ZnMn3La2Ge4 (P-4m2, #115)
functional: r2SCAN
remark: metallic, and in good metals electrons carry most of the heat
ratio of bulk to shear moduli (K/G): 1.44
speed of sound (longitudinal): 4.77 km s⁻¹
S-wave velocity VS: 2.86 km s⁻¹
average acoustic velocity: 3.16 km s⁻¹
characteristic Debye temperature Θ: 349 K
minimum lattice thermal conductivity: 0.80 W m⁻¹ K⁻¹

UAcK2S4 (P2/m, #10)
functional: HSE06
calculated bandgap: 1.02 eV

YMg2Pd9 (P4/mmm)
functional: r2SCAN
D(EF): 0.92 per eV per atom

CoCl2O8 (R-3, #148)
functional: r2SCAN+rVV10
absolute difference between majority- and minority-spin VBM energies: 0.72 eV
width of the fully spin-polarized energy window above the CBM: 2.90 eV